Simulation summary

| Formula | Symmetry | Case | Functional | Theoretical band gap [eV] |
|---|---|---|---|---|
| Sc3N | #167 | (10-10)-plane biaxial strain: -1.5% | HSE06 | 0.0 |